Simulation summary

Within PET-OMAD-S (machine-learned potential), HfSn3O8 (space group C2/m, No. 12) is found to have a shear modulus (VRH average) of 73.54 GPa, a Young's modulus (Voigt–Reuss–Hill average) of 195.6 GPa, a Hill-averaged Poisson ratio of 0.330, a longitudinal sound velocity v_l (polycrystalline) of 6.216 km/s, a transverse elastic wave velocity in the polycrystal of 3.133 km/s and an elastic-constant Debye temperature T_D of 453.9 K.

ZrTiPd (space group P4/nmm, No. 129) was studied in MACE-MPA-0 (machine-learned potential), where its shear modulus (VRH average) equals 35.23 GPa, its Young's modulus (Voigt–Reuss–Hill average) equals 96.49 GPa, its elastic stiffness coefficient c11 equals 163.2 GPa, its elastic stiffness coefficient c12 equals 86.21 GPa, its elastic stiffness coefficient c13 equals 113.7 GPa and its elastic stiffness coefficient c33 equals 159.5 GPa.

Within PET-OMat-S (machine-learned potential), Al4SnSiS2 (space group I-4, No. 82) is found to have a shear modulus (VRH average) of 29.66 GPa, a Young's modulus (Voigt–Reuss–Hill average) of 75.55 GPa, an elastic stiffness coefficient c11 of 81.03 GPa, an elastic stiffness coefficient c12 of 46.01 GPa, an elastic stiffness coefficient c13 of 40.33 GPa and an elastic stiffness coefficient c33 of 85.46 GPa.

Within DFT-PBEsol, Sr3Ti2GeO9 (space group P-3m1, No. 164) is found to have a shear modulus (VRH average) of 119.2 GPa, a Young's modulus (Voigt–Reuss–Hill average) of 294.7 GPa, an elastic stiffness coefficient c11 of 348.1 GPa, an elastic stiffness coefficient c12 of 107.7 GPa and an elastic stiffness coefficient c13 of 103.1 GPa.

Within PET-OMAD-S (machine-learned potential), In2Ga2AlAs5 (space group Imm2) is found to have a shear modulus (VRH average) of 29.58 GPa, a Young's modulus (Voigt–Reuss–Hill average) of 76.04 GPa, a Hill-averaged Poisson ratio of 0.285, a Vickers hardness predicted by an empirical model of 4.467 GPa, a longitudinal sound velocity v_l (polycrystalline) of 4.370 km/s and a transverse elastic wave velocity in the polycrystal of 2.396 km/s.

CoPt (space group Pmma, No. 51) was studied in PET-OMat-S (machine-learned potential) (remark: not the ground state), where its shear modulus (VRH average) equals 71.00 GPa, its Young's modulus (Voigt–Reuss–Hill average) equals 187.5 GPa, its highest zone-center phonon frequency of the computed cell equals 216.8 cm⁻¹, its Hill-averaged Poisson ratio equals 0.321, its longitudinal sound velocity v_l (polycrystalline) equals 4.145 km/s and its transverse elastic wave velocity in the polycrystal equals 2.131 km/s. As measured, CoPt (phase not stated) has a Young's modulus of 196.13 GPa (tempered after quenching, partly ordered).

Cd4ZnS5 (space group I-4m2, No. 119) was studied in Stillinger-Weber (force field), where its shear modulus (VRH average) equals 37.13 GPa, its Young's modulus (Voigt–Reuss–Hill average) equals 93.71 GPa, its elastic stiffness coefficient c11 equals 126.3 GPa, its elastic stiffness coefficient c12 equals 30.84 GPa, its elastic stiffness coefficient c13 equals 42.65 GPa and its elastic stiffness coefficient c33 equals 106.3 GPa.

alpha-magnesium sulfate (at p = 5 GPa) was studied in DFT-PBEsol, where its shear modulus (VRH average) equals 59.95 GPa, its Young's modulus (Voigt–Reuss–Hill average) equals 148.7 GPa, its Hill-averaged Poisson ratio equals 0.240, its longitudinal sound velocity v_l (polycrystalline) equals 7.414 km/s and its transverse elastic wave velocity in the polycrystal equals 4.336 km/s.

Within DFT-PBEsol, Be2Hg4Se5Te (space group P3m1, No. 156) is found to have a shear modulus (VRH average) of 15.61 GPa, a Young's modulus (Voigt–Reuss–Hill average) of 42.56 GPa, an elastic stiffness coefficient c11 of 61.56 GPa, an elastic stiffness coefficient c12 of 39.62 GPa, an elastic stiffness coefficient c13 of 41.35 GPa and an elastic stiffness coefficient c33 of 117.2 GPa.

Ag2GeSTe2 (space group Cmc21, No. 36) was studied in PET-OMat-S (machine-learned potential), where its shear modulus (VRH average) equals 10.69 GPa, its Young's modulus (Voigt–Reuss–Hill average) equals 29.44 GPa, its Hill-averaged Poisson ratio equals 0.377, its longitudinal sound velocity v_l (polycrystalline) equals 3.124 km/s, its transverse elastic wave velocity in the polycrystal equals 1.388 km/s and its elastic-constant Debye temperature T_D equals 152.3 K.

Within PET-OMat-S (machine-learned potential), YZn3Cu2 (space group Cmmm, No. 65) is found to have a shear modulus (VRH average) of 40.81 GPa, a Young's modulus (Voigt–Reuss–Hill average) of 106.0 GPa, a Hill-averaged Poisson ratio of 0.299, a longitudinal sound velocity v_l (polycrystalline) of 4.494 km/s, a transverse elastic wave velocity in the polycrystal of 2.407 km/s and an elastic-constant Debye temperature T_D of 316.3 K.

Within PET-OMat-S (machine-learned potential), YTi2Ge2 (space group I4/mmm, No. 139) is found to have a shear modulus (VRH average) of 48.14 GPa, a Young's modulus (Voigt–Reuss–Hill average) of 123.6 GPa, an elastic stiffness coefficient c11 of 131.3 GPa, an elastic stiffness coefficient c12 of 66.16 GPa, an elastic stiffness coefficient c13 of 72.13 GPa and an elastic stiffness coefficient c33 of 190.2 GPa.